r²SCAN gives Ir₂NiSc₃Sn₃ [#189] an ε_2^inter(3 eV) of 20 and an ε_2^inter(5 eV) of 11.
r²SCAN gives RhRu [#187] an ε_2^inter(0.5 eV) of 120, an ε_2^inter(0.75 eV) of 131, an ε_2^inter(1 eV) of 72, an ε_2^inter(1.25 eV) of 58, an ε_2^inter(1.5 eV) of 55 and an ε_2^inter(2 eV) of 48.